- Al(CH3CH(CH2)CH3)I adsorbed on Al-terminated D023-ZrAl3(110): rev-vdW-DF2 (remark: this method missed its lab check) formation energy taking Al(s), CH$_4$(g), HI(g) and H$_2$(g) as the reference states 0.04 eV
- PH$_2$/CoSi$_2$(110) with mixed Co/Si termination: RPBE//rev-vdW-DF2 (remark: the same calculation in rev-vdW-DF2 missed its lab check) reaction energy of formation from gaseous PH$_3$ and gaseous H$_2$ -0.73 eV
- Si_Ga near the Si$_3$N$_4$/Al$_{0.25}$Ga$_{0.75}$N heterointerface on the polar faces, 1.5 Å into the Al0.25Ga0.75N from interface 2, the N face, (000-1), of Al0.25Ga0.75N against Si3N4, at a site bonded to 4 N, Fermi level at the VBM of Al0.25Ga0.75N, against Si and α-Ga: HISS (remark: one site in one model; a hybrid's energy for a metal is a doubtful reference; not checked against measurements) formation energy of the +1 charge state -4.09 eV, formation energy of the -1 charge state 5.17 eV
- CHCHCCH(O)CH$_2$CH$_2$CC on the (100) surface of rhodium: rev-vdW-DF2 (remark: this method missed its lab check) formation energy relative to CH$_4$(g), H$_2$O(g) and H$_2$(g) 6.63 eV
- Fe on Ga's site near the interface of amorphous Al2O3 on amorphous InGa3Zn2O8, 0.4 Å into the amorphous InGa3Zn2O8 from interface 1, at a site bonded to 4 O, Fermi level at the VBM of amorphous InGa3Zn2O8, against bcc Fe and α-Ga: HISS (remark: one site in one model; a hybrid's energy for a metal is a doubtful reference; not checked against measurements) formation energy of the 0 charge state 0.47 eV, formation energy of the -1 charge state 3.97 eV
- incoming H atom adsorbed on Mo(321) with 16.2 B per nm² already on the surface, in-plane cell area 1.11 nm²: rev-vdW-DF2 (remark: this method missed its lab check on clean surfaces; the search may have missed a lower arrangement of the layer) energy of formation from H$_2$(g) -0.64 eV, weakening of adsorption relative to the clean surface (positive if weaker) 0.13 eV
- CH adsorbed on Ir(100): optB88-vdW//rev-vdW-DF2 (remark: the same calculation in rev-vdW-DF2 missed its lab check) reaction energy of formation from gaseous CH$_4$ and gaseous H$_2$ 0.27 eV
- AlClF(ads) on Ni$_2$Al$_3$(10$\bar{1}$1) with Al termination: RPBE//rev-vdW-DF2 (remark: the same calculation in rev-vdW-DF2 missed its lab check) formation energy taking Al(s), HCl(g), HF(g) and H$_2$(g) as the reference states -3.20 eV